WC predicts that monoclinic Cs3Ag2I [No. 15] (remark: doubtful) has a CBM effective mass of 0.69 m_e.
HSE06 gives a K atom occupying a Rb lattice site in orthorhombic Rb<sub>2</sub>Pt<sub>3</sub>Se<sub>4</sub> [No. 69] (sublattice concentration 1/8) a calculated maximum gap around the Fermi energy of 2.004 eV and a calculated gap between the highest occupied and lowest unoccupied levels of 2.004 eV.
vdW-DF2 predicts that the (11-20) face of rhombohedral SrCrF6 [No. 166] (slab thickness = 3.6 Å) has a net spin moment of 0.2 Bohr magnetons per atom.
r²SCAN predicts that Sn3SiO8 [Immm] has a heat of formation of -2.1 eV per atom.